Computed values

| crystal | symmetry | case | functional | remark | result |
|---|---|---|---|---|---|
| 4H-SiC | - | defect pair of C-site O and C-site O (O_C–O_C), 4H polytype, charge 0, C1 symmetry, local vibrational mode: the 2nd highest of 2, in a phonon gap | r2SCAN | - | mode KE fraction on one Si (1.79 Å from defect O) 0.04 |
| c-Si | - | defect pair of a substitutional C atom and a substitutional Ga atom (C_Si–Ga_Si), charge -1, C3v symmetry, local vibrational mode: the 2nd highest of 2 | r2SCAN | - | proportion of the vibrational mode's kinetic energy localised on the carbon of the defect 0.71; largest single-atom fractional contribution to the mode kinetic energy among the 3 Si neighbors 1.97 Å away from the C of the defect 0.06; kinetic energy fraction of the mode localized on the 2nd largest contributor of the 3 Si neighbors at 1.97 Å from the defect C 0.06; 3rd highest kinetic energy distribution (KED) fraction among the 3 silicon atoms 1.97 Å from the defect's carbon 0.06; angle between ⟨111⟩ and the displacement of the defect C atom 1 degrees |
| wurtzite GaN | - | defect pair of Ga-site Li and an interstitial H atom (Li_Ga–Hᵢ), charge -1, C3v symmetry, local vibrational mode: the 4th highest of 6, mostly of atoms other than the defect's H and Li, in a phonon gap | r2SCAN | - | normalized kinetic energy distribution (KED) weight in the mode for a neighboring N atom 1.01 Å away from the defect's H 0.47; proportion of the vibrational mode's kinetic energy carried by an N neighbour 1.92 Å away from the Li of the defect (greatest share of 3 such neighbours) 0.09; kinetic energy distribution (KED) fraction for the 2nd most contributing of 3 N atoms located 1.92 Å from the defect Li 0.08; kinetic energy distribution (KED) fraction for the 3rd most contributing of 3 N atoms located 1.92 Å from the defect Li 0.08; proportion of the vibrational mode's kinetic energy localised on the lithium of the defect 0.07; proportion of the vibrational mode's kinetic energy localised on the hydrogen of the defect 0.03 |
| monoclinic HfO₂ | P2₁/c | defect pair of O-site N and O-site N (N_O–N_O), charge +3, at a 3-fold site of O, C1 symmetry, local vibrational mode: the only one, mainly a stretch of N-N | r2SCAN | - | fraction of the mode's kinetic energy on one of the two N atoms of the defect 0.50; mode kinetic energy fraction on the second of the defect's two N atoms 0.50 |
| α-quartz SiO₂ | P3₂21 | defect pair of Si-site Mg and Si-site P (Mg_Si–P_Si), charge -1, C1 symmetry, local vibrational mode: the 2nd highest of 2, mainly a stretch of O-P, in a phonon gap | r2SCAN | - | proportion of the vibrational mode's kinetic energy carried by an O neighbour 1.56 Å away from the P of the defect (greater share of 2 such neighbours) 0.39; proportion of the vibrational mode's kinetic energy localised on the phosphorus of the defect 0.14; KE(O)/KE(mode) for O at 1.56 Å from defect P (lower ratio of 2 such atoms) 0.12; fraction of the mode's kinetic energy on a nearby O atom 0.07 |
| beta-Si₃N₄ | - | defect pair of Si-site B and an interstitial H atom (B_Si–Hᵢ), charge 0, C1 symmetry, local vibrational mode: the 4th highest of 4, in a phonon gap | r2SCAN | may lie within the host's longitudinal optical band | normalized kinetic energy distribution (KED) weight in the mode for a neighboring N atom 1.01 Å away from the defect's H 0.29; squared amplitude of the normalized mass-weighted eigenvector on a nearby Si atom (larger value of 2 such atoms) 0.18; squared amplitude of the normalized mass-weighted eigenvector on a nearby Si atom (smaller value of 2 such atoms) 0.13; proportion of the vibrational mode's kinetic energy localised on the hydrogen of the defect 0.10 |
| HfZrO₄ | Pc | defect pair of an interstitial H atom and an interstitial H atom (Hᵢ–Hᵢ), polar orthorhombic phase, Hf and Zr in alternate (001) planes, charge 0, C1 symmetry, local vibrational mode: the 3rd highest of 4, mainly a rattling of the whole H2 molecule | r2SCAN | - | fraction of the mode's kinetic energy on one of the two H atoms of the defect 0.84; mode kinetic energy fraction on the second of the defect's two H atoms 0.10 |
| bixbyite In₂O₃ | Ia-3 | defect pair of O-site N and an In monovacancy (N_O–V_In), charge +4, C1 symmetry, local vibrational mode: the 2nd highest of 6 found about its light atoms | r2SCAN | further local modes may be missing | proportion of the vibrational mode's kinetic energy localised on the nitrogen of the defect 0.62; normalized kinetic energy distribution (KED) weight in the mode for a neighboring O atom 1.24 Å away from the defect's N 0.19; normalized kinetic energy distribution (KED) weight in the mode for a neighboring O atom 1.23 Å away from the defect's N 0.15; normalized kinetic energy distribution (KED) weight in the mode for a neighboring O atom 1.30 Å away from the defect's N 0.03; angle between ⟨111⟩ and the displacement of the defect N atom 17 degrees |
| monoclinic ZrO₂ | - | defect pair of an O monovacancy and an interstitial H atom (V_O–Hᵢ), charge +1, at a 3-fold site of O, C1 symmetry, local vibrational mode: the 2nd highest of 2 | r2SCAN | the H fills the vacancy | proportion of the vibrational mode's kinetic energy localised on the hydrogen of the defect 0.95 |
| InGaZnO4 | P2/m | Al on Ga's site next to Si on Ga's site, Ga and Zn ordered in rows, charge +1, C1 but nearly Cs symmetry, local vibrational mode: the 6th highest of 6 | r2SCAN | may lie within the host's longitudinal optical band | proportion of the vibrational mode's kinetic energy carried by an O neighbour 1.80 Å away from the Al of the defect (greater share of 2 such neighbours) 0.29; proportion of the vibrational mode's kinetic energy localised on the aluminum of the defect 0.28; KE(O)/KE(mode) for O at 1.80 Å from defect Al (lower ratio of 2 such atoms) 0.19 |
| beta-Ga₂O₃ | C2/m | defect pair of an interstitial H atom and an interstitial H atom (Hᵢ–Hᵢ), charge 0, Cs symmetry, local vibrational mode: the 3rd highest of 4, mainly a rattling of the whole H2 molecule | r2SCAN | the structure may be metastable in r2SCAN | fraction of the mode's kinetic energy on one of the two H atoms of the defect 0.75; mode kinetic energy fraction on the second of the defect's two H atoms 0.14 |
| MgO | Fm-3m | B on Mg's site next to B on Mg's site, charge 0, C2 symmetry, local vibrational mode: the 2nd highest of 6, shared by the defect's B and B | r2SCAN | the structure may be metastable in r2SCAN | mode kinetic energy fraction on the second of the defect's two B atoms 0.35; fraction of the mode's kinetic energy on one of the two B atoms of the defect 0.34; proportion of the vibrational mode's kinetic energy carried by an O neighbour 1.49 Å away from the B of the defect (greater share of 2 such neighbours) 0.10; KE(O)/KE(mode) for O at 1.49 Å from defect B (lower ratio of 2 such atoms) 0.09; normalized kinetic energy distribution (KED) weight in the mode for a neighboring O atom 1.60 Å away from the defect's B 0.02; normalized kinetic energy distribution (KED) weight in the mode for a neighboring O atom 1.61 Å away from the defect's B 0.02 |
| zinc-blende SiGe | F-43m | interstitial H atom (Hᵢ), an ordered alloy, charge +1, C3v symmetry, local vibrational mode: the 3rd highest of 3, a bend or wag of H across its bonds to Si and Ge, 2-fold degenerate, in a phonon gap | r2SCAN | less sure, as it changed much in a smaller cell | proportion of the vibrational mode's kinetic energy localised on the hydrogen of the defect 0.63; mode kinetic energy fraction on the top contributor of 3 nearby Si atoms 0.04; fraction of the mode's kinetic energy on a nearby Si atom (2nd largest contribution among 3 such atoms) 0.04; fraction of the mode's kinetic energy on a nearby Si atom (3rd largest contribution among 3 such atoms) 0.04; mode KE fraction on one Si (1.56 Å from defect H) 0.04 |